First-principles data

DFT (PBE) gives rock-salt GaN (space group Fm-3m) (-1.5% equibiaxial strain in (001)) a calculated smallest valence-to-conduction band gap at the same k-point of 2.357 eV. As measured, unstrained GaN (wurtzite, P63mc) has a band gap of 3.44 eV (300 K).